Calculated properties

With r2SCAN meta-GGA, we obtain for an O atom (bonded to 3 In; 2.67 Å from the defect) at an O vacancy (charge 0; the missing O was bonded to 2 In and 2 Zn; nearest metals In at 1.7 Å, Zn at 1.8 Å, In at 2.4 Å, Ga at 3.0 Å and Zn at 3.5 Å) in a-InGaZnO4 (remark: not checked against measurements; a learned potential made the glass; includes a lasting rearrangement of the glass; with the core hole its sign may differ) an O 1s binding energy shift in the initial-state approximation, relative to the O mean in the pristine film of -0.19 eV and a defect-induced initial-state shift in the O 1s binding energy of the same atom of 0.04 eV.